{"formula": "Bi3SbTe6", "sg": "Cm", "xc": "PET-OMAD-S+D3(BJ) (machine-learned potential)", "highest Gamma-point phonon wavenumber of the calculated cell [cm-1]": 156.3, "formation energy referenced to the R3m phases of Bi2Te3 and Sb2Te3 [meV atom⁻¹]": 0.253}